DFT results

reaction MeCpH* → (MeCp)* + H* on Ir(111), MeCpH: 1-methylcyclopentadiene / RPBE//rev-vdW-DF2 (remark: not checked against measurements) / reaction energy relative to isolated adsorbed species, without coadsorbate interactions -0.28 eV
adsorbed OH on Mo(110) / optB88-vdW//rev-vdW-DF2 (remark: the same calculation in rev-vdW-DF2 missed its lab check) / energy of formation from H2O(g) and H2(g) -1.47 eV
WF6 on a (2×1)-O overlayer at threefold hollows on W(110), θ_O = 1/2 ML, associative (non-dissociative) adsorption at 0.88 nm⁻² / rev-vdW-DF2 / shortest W-O bond length between adsorbate and surface 2.04 Å
reaction of TiF4 with SiH4 to form Ti(SiH3)F3 and HF in the gas phase / ωB97X-D3(BJ) / entropy of reaction at 298 K and 1 bar 25.5 J/(mol K) / ZPE correction to ΔH_rxn -0.5 kJ/mol